Task: estimate the PBEsol ΔSCF on r2SCAN+rVV10 geometries result for a C atom (bonded to 3 H and N; one of 8 alike) of intact adsorbed Zr(NMe2)4 on F-terminated α-cristobalite SiO2(101) (4.9 F/nm²) (at a coverage of 0.61/nm²) (remark: its lab check passed, but had no case like this; at best metastable, as a reacted form is lower).
Answer: C 1s core ionization energy (relative to the vacuum level of the surface with no adsorbate, calibrated using one experimental peak) 291.36 eV

Q: What does r2SCAN ΔSCF on r2SCAN+rVV10 geometries give for a C atom (bonded to 3 C; 3.0 Å above the adsorbate-free surface's top heavy atom) of intact adsorbed Mg(EtCp)2 on hydroxylated α-Al2O3(0001) surface with 15.3 bridging OH groups per nm² (at a coverage of 0.73/nm²) (remark: its lab check passed, but had no case like this; partly dissociated, with a bond stretched by over 18%)?
A: The C 1s core ionization energy (relative to the vacuum level of the surface with no adsorbate, calibrated using one experimental peak) is 286.97 eV.

Task: estimate the PBEsol ΔSCF on r2SCAN+rVV10 geometries result for a C atom (bonded to 2 H, C and Al; C-C 1.54 Å, C-Al 2.01 Å) of intact adsorbed AlEt3 on am-HfO2 with a surface F concentration of 6.7 at./nm² (at a coverage of 0.84/nm²) (remark: its lab check passed, but had no case like this; one small patch, and a learned potential made the glass; the surface is metastable, as it has a lower form).
Answer: C 1s core ionization energy (relative to the vacuum level of the surface with no adsorbate, calibrated using one experimental peak) 288.94 eV

Q: What does HSE06 ΔSCF on r2SCAN+rVV10 geometries give for a C atom (bonded to O and Co, and to O of the surface) of intact adsorbed CoCp(CO)2 on bare m-ZrO2(-111) surface (at a coverage of 0.75/nm²) (remark: its lab check passed, but had no case like this; less sure, as electrons probably drifted into a level that the hole pulls down)?
A: The C 1s core ionization energy (relative to the vacuum level of the surface with no adsorbate, calibrated using one experimental peak) is 292.23 eV.